Calculated properties

Task: estimate the WC result for neutral Si_Ge in Ag2CaGeSi (space group I4mm) (25-atom supercell).
Answer: density of states within about 0.4 eV of the Fermi level 0.316 states/eV per atom

Task: estimate the optB86b-vdW result for B2NiRu2 (space group P4/mbm).
Answer: density of states within about 0.4 eV of the Fermi level 0.656 states/eV per atom

Task: estimate the DFT (r2SCAN) result for RuPtAl2 (space group P4/mmm).
Answer: density of states within about 0.4 eV of the Fermi level 0.169 states/eV per atom

Q: What does optB86b-vdW give for neutral V_Sr (site 2 of 2) in As4Cu4Sr3 (space group P-3m1) (33-atom supercell)?
A: The density of states within about 0.4 eV of the Fermi level is 0.414 states/eV per atom.

Q: What does hybrid DFT (HSE06) give for Cl4Cs2I2Tc (space group I4/mmm)?
A: The density of states within about 0.4 eV of the Fermi level is 0.525 states/eV per atom.

Q: What does optB88-vdW give for Nb7Ti (space group I4/mmm)?
A: The density of states within about 0.4 eV of the Fermi level is 1.509 states/eV per atom.

Task: estimate the N12 result for neutral Ti_Rh in GeRh4TiZn2 (space group P4/mmm) (32-atom supercell).
Answer: density of states within about 0.4 eV of the Fermi level 0.474 states/eV per atom

Q: What does DFT (r2SCAN) give for S substituting for N (site 1 of 2) in Y5TiN6 (space group C2/m) (1 in 18)?
A: The density of states within about 0.4 eV of the Fermi level is 0.209 states/eV per atom.